Calculated properties

Pr-Ga compound PrGa₆ (P4/nbm) by r²SCAN -> colour CIELAB (L*) 83, colour CIELAB (a*) 1, colour CIELAB (b*) 0.00, colour CIELAB (C*) 1
Mg-Fe-Ga compound MgFeGa (P4/nmm) by r²SCAN -> colour CIELAB (L*) 77, colour CIELAB (a*) 3, colour CIELAB (b*) 5, colour CIELAB (C*) 5
Ba₃SnN (barium tin nitride) (P6₃/mmc) by r2SCAN+rVV10 -> colour CIELAB (L*) 63, colour CIELAB (a*) 3, colour CIELAB (b*) 4, colour CIELAB (C*) 5
Hf₄GaC₂Sb (P-6m2) by r²SCAN -> colour CIELAB (L*) 77, colour CIELAB (a*) 2, colour CIELAB (b*) 7, colour CIELAB (C*) 7
Ni2RuInC (P4/mmm) by r²SCAN -> colour CIELAB (L*) 73, colour CIELAB (a*) 0.00, colour CIELAB (b*) 7, colour CIELAB (C*) 7
RhCu6Au (P4/mmm) by r²SCAN -> colour CIELAB (L*) 84, colour CIELAB (a*) 0.00, colour CIELAB (b*) 4, colour CIELAB (C*) 4
Sc-Zr-Zn compound Sc₂ZrZn (P4/mmm) by r²SCAN -> colour CIELAB (L*) 77, colour CIELAB (a*) -1, colour CIELAB (b*) 2, colour CIELAB (C*) 2
Au2NiAl (P4/mmm) by r²SCAN -> colour CIELAB (L*) 80, colour CIELAB (a*) -6, colour CIELAB (b*) -3, colour CIELAB (C*) 6